With r2SCAN+rVV10, we obtain for a 180° wall with an (010) wall plane in the polar o-phase (Pca2_1) of HfO2 (with the tetragonal pattern reversed and the polar layers shifted by half a cell, at -1% biaxial strain across the polar axis) an average hafnium bond length within a domain of 2.134 Å, a mean bond length d_av of Hf in the domain-wall layer of 2.135 Å and a mean bond length about Hf atoms at the energy maximum along the wall-migration path of 2.176 Å.